DFT results

Compound	Symmetry	Functional	Result
tetragonal LaGa6Al	P4/mmm	r²SCAN	G 21.9 GPa; Young modulus 59.5 GPa; lateral contraction ratio ν 0.36; ρ 6.07 g cm⁻³; bulk modulus of elasticity 70.9 GPa; universal anisotropy factor AU 12
tetragonal NbAl	P4/mmm	r²SCAN	imaginary part of the interband dielectric function at 3 eV 16; imaginary part of the interband dielectric function at 5 eV 7.7
monoclinic Y6C3Te2	C2/m	r²SCAN	centre of gravity of the occupied Te 5p states with respect to the Fermi energy -3.70 eV
Na2RaCoV2O8	P-3	r²SCAN+U	VBM offset between the two spin channels 0.53 eV; opposite-spin CBM relative to the overall CBM 0.43 eV